Simulation summary

We ran DFT (PBEsol) on Sn2CS [P6_3/mmc] and found that its mean density of states in a window of roughly ±0.2 eV centred on E_F is 0.317 states/eV per atom.